Calculated properties

Formula  Symmetry  System  Method  Remark  Result
α-cristobalite SiO<sub>2</sub>(101) surface with 4.9 single silanol groups per nm²  -  gain peak (mostly the symmetric O-C stretch of CH bonded to two O) in the infrared difference spectrum (after less before, reacting groups only, field normal to the surface, 20 cm-1 line width) of the step O-HfCl3* + HCOOH → O-HfCl2(O2CH)* + HCl (earlier: HfCl4 binds at O-H and loses Cl as HCl), 1.6 nm² cell  r2SCAN+rVV10  such values missed their lab check in r2SCAN+rVV10; the product may have lower forms  vibrational frequency in the harmonic approximation 1383 1/cm
clean Ru(0001)  -  band of the umbrella of CH3 bonded to N (one mode per cell) at the reacting site after the step NMe2* → MeN=CH2* + H* (earlier: NMe2 is adsorbed alone), 1.0 nm² cell  r2SCAN+rVV10  such values missed their lab check in r2SCAN+rVV10; the product may have lower forms  vibrational frequency in the harmonic approximation 1416 1/cm
clean Mo(110)  -  band of the rock of CH3 bonded to C (mixed with the bend of CH bonded to two C and N; C-C stretch of CH3 bonded to C; the 2nd highest in wavenumber of 8 such; 4 modes per cell) at the reacting site after the step SiH3(NiPr2) → SiH3* + NiPr2*, 1.1 nm² cell  GGA-PBEsol  such values missed their lab check in r2SCAN+rVV10; the product may have lower forms  intensity-weighted ⟨ν̃_harm⟩ 1072 1/cm
wurtzite GaN  P6<sub>3</sub>mc  complex of a Cd substitutional on Ga and Be at an interstitial site, charge +1, C1 but nearly Cs symmetry, local vibrational mode: the 5th highest of 7, mostly of atoms other than the defect's Be, in a phonon gap  r²SCAN  its lab check passed, but had no case like this  vibrational frequency in the harmonic approximation 493 1/cm
a-InGaZnO<sub>4</sub> (6.9 OH/nm²)  -  band of the O-H stretch of weakly hydrogen-bonded OH bonded to Ga and W (one mode per cell) at the reacting site after the step O-H* + WF6 → O-WF5* + HF, 1.2 nm² cell  rev-vdW-DF2  such values missed their lab check in r2SCAN+rVV10; one small patch, and a learned potential made the glass; the product may have lower forms  vibrational frequency in the harmonic approximation 3522 1/cm
Si(100)-(2×1)-H phase with all dimers doubly occupied as H–Si–Si–H  -  band of the C-C stretch of CH3 bonded to C (mixed with the rock of CH3 bonded to C; the 3rd highest in wavenumber of 3 such; 4 modes per cell) at the reacting site after the step Si-H* + Hf(NEt2)4 → Si-Hf(NEt2)3* + HNEt2, 1.2 nm² cell  r2SCAN+rVV10  the product may have lower forms  intensity-weighted ⟨ν̃_harm⟩ 911 1/cm; vibrational wavenumber in the harmonic approximation with hydrogen exchanged for deuterium 749 1/cm
β-Si3N4  P63/m  Ge on Si's site next to Mg on Si's site, charge -1, Cs symmetry, local vibrational mode: the 2nd highest of 2, mostly of atoms other than the defect's Mg  HSE06 at r2SCAN's lattice  -  vibrational frequency in the harmonic approximation 1205 1/cm
hydroxylated monoclinic HfO2(001), with 7.6 bridging OH per nm²  -  band of the O-H stretch of weakly hydrogen-bonded OH bonded to two Hf (the higher in wavenumber of 2 such; one mode per cell) at the reacting site after the step O-H* + (O)2HfCl2* → (O)3HfCl* + HCl (earlier: HfCl4 binds at O-H and loses Cl as HCl, then the grafted group loses Cl as HCl to another O-H; one surface proton had also moved), 1.1 nm² cell  GGA-PBEsol  such values missed their lab check in r2SCAN+rVV10; the product may have lower forms  vibrational frequency in the harmonic approximation 3607 1/cm
ZB GaAs  -  complex of a Zn substitutional on Ga and Li at an interstitial site, charge 0, C2v symmetry, local vibrational mode: the 3rd highest of 3  r²SCAN  -  vibrational frequency in the harmonic approximation 363 1/cm; ω<sub>harm</sub> (64-site cell, 1 k-point) 354 1/cm; harmonic wavenumber ν̃ of the ⁶Li-labeled defect (⁶Li replacing ⁷Li) 388 1/cm
clean p(2×2)-reconstructed Ge(100) surface with asymmetric dimers  -  band of the skeletal bend at N bonded to two C, Ge and Hf (mixed with the Ge-N stretch of N bonded to two C, Ge and Hf; skeletal bend at Hf bonded to two Ge and three N; the 2nd highest in wavenumber of 3 such; 3 modes per cell) at the reacting site after the step Hf(NEtMe)4 → Hf(NEtMe)3* + NEtMe*, 1.3 nm² cell  rev-vdW-DF2  the product may have lower forms  intensity-weighted ⟨ν̃_harm⟩ 446 1/cm
clean Ir(111)  -  band of the rock of CH3 bonded to C (mixed with the twist of CH2 bonded to C and Ir; twist of CH2 bonded to C and Zn; the highest in wavenumber of 3 such; 2 modes per cell) at the reacting site before the step ZnEt* → Zn* + Et* (earlier: ZnEt2 dissociates at its bond to Et), 1.0 nm² cell  rev-vdW-DF2  such values missed their lab check in r2SCAN+rVV10  intensity-weighted ⟨ν̃_harm⟩ 1195 1/cm
(0001)-oriented SiC (4H polytype) with one OH bonded to each uppermost silicon atom  -  band of the Si-O stretch of OH bonded to Si (the lower in wavenumber of 2 such; 8 modes per cell) at the reacting site before the step O-H* + MoO2Cl2 → O-MoO2Cl* + HCl, 1.0 nm² cell  rev-vdW-DF2  an idealized termination  intensity-weighted ⟨ν̃_harm⟩ 820 1/cm
α-Al<sub>2</sub>O<sub>3</sub>(0001) (hydroxylated, bridging OH: 15.3 nm⁻²)  -  band of the rock of CH2 bonded to C and Si (mixed with the rock of CH3 bonded to C; rock of CH2 bonded to two C; the higher in wavenumber of 2 such; one mode per cell) at the reacting site after the step O-H* + Si(nPr)Cl3 → O-Si(nPr)Cl2* + HCl, 1.4 nm² cell  r2SCAN+rVV10  such values missed their lab check in r2SCAN+rVV10; the product may have lower forms  vibrational frequency in the harmonic approximation 813 1/cm
Cu<sub>2</sub>O  Pn-3m  complex of a N substitutional on O and a Zn substitutional on Cu, charge 0, C3v symmetry, local vibrational mode: the highest of 2, mainly a stretch of Zn-N  HSE06 at r2SCAN's lattice  its lab check passed, but had no case like this  vibrational frequency in the harmonic approximation 729 1/cm
zinc-blende InP  F-43m  Si on In's site next to a vacancy of P, charge +1, Cs symmetry, local vibrational mode: the 2nd highest of 5  PBEsol at r2SCAN's lattice  -  ω<sub>harm</sub> (64-site cell, 1 k-point) 421 1/cm
c-BN  -  complex of the N vacancy and H at an interstitial site, charge +1, nearly C3v symmetry, local vibrational mode: the only one, mainly a stretch of B-H  HSE06 at r2SCAN's lattice  -  vibrational frequency in the harmonic approximation 2192 1/cm